Computed values

With r2SCAN+rVV10, we obtain for a free-standing (010) film of 5 cation layers cut from antipolar orthorhombic (Pbca) HfO2 (indexed on a 10.0 × 5.2 × 5.0 Å cell, bare) (remark: not checked against measurements) an effective coordination number in cation layer 1 (counted from the surface, mean of both faces) of 5.2, an effective coordination number in cation layer 2 (counted from the surface, mean of both faces) of 6.7 and an effective coordination number in cation layer 3 (counted from the surface, mean of both faces) of 6.9.

With r2SCAN+rVV10, we obtain for a freestanding Hf₀.₅Zr₀.₅O₂ membrane with (100) faces and 4 cation layers, derived from the polar oIII polymorph (Pca2_1) (polar c axis, alternating Hf and Zr planes, relaxed in-plane lattice parameters, as-cut areas used, clean surfaces labeled by the as-cut polarization) (remark: not checked against measurements; the film left that phase as it relaxed, and what it became depends on the search) an effective coordination number in cation layer 1 (counted from the polarization's positive face) of 5.2, an effective coordination number in cation layer 2 (counted from the polarization's positive face) of 6.2, an effective coordination number in cation layer 3 (counted from the polarization's positive face) of 6.2 and an effective coordination number in cation layer 4 (counted from the polarization's positive face) of 5.2.

With r2SCAN+rVV10, we obtain for a free-standing (100) film of 8 cation layers cut from tetragonal (P42/nmc) ZrO2 (indexed on a 3.6 × 3.6 × 5.2 Å cell, at -1.5% biaxial strain, bare) (remark: not checked against measurements; the film left that phase as it relaxed, and what it became depends on the search) an effective coordination number in cation layer 1 (counted from the surface, mean of both faces) of 5.7, an effective coordination number in cation layer 2 (counted from the surface, mean of both faces) of 6.7, an effective coordination number in cation layer 3 (counted from the surface, mean of both faces) of 6.4 and an effective coordination number in cation layer 4 (counted from the surface, mean of both faces) of 6.5.